Simulation summary

formula  symmetry  case  method  length of the defect's H-N bond [Å]  H···N distance to the nearest acceptor faced by the defect's H nearest to N [Å]  minimum H-B bond distance at the defect site [Å]
BN  F4̄3m  complex formed by the hydrogen interstitial and the hydrogen interstitial, trigonal C_3v center, charge q = 0  PBEsol at r2SCAN's lattice  1.001  2.022  1.110